DFT results

cubic thulium oxide(111) slab, outermost layer 3 O, subsurface 3 O and 3 O | DFT-r2SCAN (remark: 4f levels left out) | height of occupied surface states above the valence-band maximum (VBM): 0.57 eV | energy of the lowest unoccupied surface state below the CBM: 0.45 eV | mean of the two principal surface stresses (tension positive): 0.9 N/m
LaAgAs2(010) slab (Pbcm, No. 57), outermost layer half a layer of Ag, subsurface 2 As | DFT-r2SCAN | vertical relaxation of surface silver (negative towards the centre of the slab): -0.27 Å